DFT results

Li₂WO₄ (lithium tungstate) in C2/c
functional: r²SCAN
formation enthalpy: -2.38 eV per atom
experiment: Li2WO4 (trigonal, R-3): formation enthalpy -1604 kJ/mol